HSEsol run on Au5 Mg3 Pd1 Zn3 (Imm2, no. 44), under uniaxial strain of +1.5% in the [100] direction, other dimensions fixed finished: density of states within about 0.4 eV of the Fermi level = 0.226 states/eV per atom
r²SCAN run on SnSi3O8 (Immm), -2.25% uniaxial strain along [100] finished: longest distance from Si to its first shell of neighbours = 1.985 Å, mean transverse strain = 0.738 %
r2SCAN+D3(BJ) run on CsRbCa2As2 (P4mm) finished: hole mass (harmonic mean over directions) = 1.016 m_e
r²SCAN run on Al1 In6 Sb7 (R3, no. 146) finished: density = 5.430 g/cm³, mean distance to the nearest neighbour = 2.777 Å, lattice constant a = 12.15 Å, lattice constant c = 11.25 Å, mean distance from the Al site to its 4 nearest neighbours = 2.687 Å